Computed values

According to TASK on r2SCAN geometries, substitutionally Te-doped InAlP2 (P-4m2, 3.12% of P sites, 6.8×10²⁰ cm⁻³) (ordered alloy, neutral dopants in a periodic supercell, undoped r2SCAN lattice parameters, without SOC) (remark: not checked against measurements) has a Γ→Z conduction valley energy at fraction 0.21 relative to the conduction band edge (undoped host) of 0.108 eV, a variation with doping of Ec − E_CBM for the valley at 0.21 of the way from Γ to Z of 0.027 eV, a separation of the R conduction valley above the conduction band edge in the pristine host of 0.103 eV and a shift on doping of the R conduction valley relative to the conduction band minimum of 0.042 eV.